Calculated properties

When the reaction C3H7O* + H* → iPrOH at a full inhibitor layer of isopropanol (bound by iPrOH + OH* → C3H7O* + H2O; 5.0 per nm²) on a-HfO2 with a surface OH coverage of 6.7 per nm² (simulation cell cross-section 1.19 nm²) is calculated with transition-state theory on ωB97M-V//r2SCAN+rVV10 (remark: r2SCAN+rVV10 missed its lab check on layers' densities and losses; one patch of a glass that a learned potential made), the kB T² d ln k_fwd/dT at 250 °C is 0.55 eV, the log10 of the forward reaction rate constant in s⁻¹, T = 250 °C is 7.9, the log10 of the backward rate constant (s⁻¹) at 250 °C is 9.1, the Arrhenius activation energy for product desorption into the gas phase at 250 °C is 1.00 eV and the log10(k_des/s⁻¹) of the gaseous product at 250 °C is 8.0.
We ran transition-state theory on optB88-vdW//r2SCAN+rVV10 on the reaction C2H3O2* + H* → AcOH at a full inhibitor layer of acetic acid (bound by AcOH + OH* → C2H3O2* + H2O; 5.4 per nm²) on amorphous Al2O3 with 7.2 OH per nm² (1.11 nm² cell) (remark: r2SCAN+rVV10 missed its lab check on layers' densities and losses; an unconfirmed saddle; one patch of a glass that a learned potential made; the slab has a lower form; with estimated vibrations) and found that its kB T² d ln k_fwd/dT at 250 °C is 1.69 eV, its log10 of the forward reaction rate constant in s⁻¹, T = 250 °C is -2.8 and its log10 of the backward rate constant (s⁻¹) at 250 °C is 9.5.